formula	space group	theory	result
triclinic C₁₂H₁₂N₄O₄Zn	P1̄	r2SCAN+rVV10	CBM effective mass 5.80 mₑ
cubic AuNV₃	Pm3̄m	r2SCAN	density of states at the Fermi energy 0.72 per eV per atom